Simulation summary

HSE06-D3(BJ)//r²SCAN+rVV10 predicts that the reaction SiMe3(NEt2) → SiMe3* + NEt2* (with one of the surface's OH pulled off it and onto the Si, so that the unit has no bond to the surface; SiMe3(NEt2) = (diethylamino)trimethylsilane) on amorphous HfO2 surface with an OH density of 6.7 nm⁻² (slab cell with a surface area of 1.19 nm²) (remark: r2SCAN+rVV10 missed its lab check on barriers; one patch of a glass that a learned potential made) has an activation energy Ea referenced to the adsorbed state of 1.61 eV and a ΔETS (vs. separated reactants) of 0.37 eV.